Computed values

With r2SCAN, we obtain for CaZrF6 in C2/c (no spin) a volume of 12.7 Å³/atom.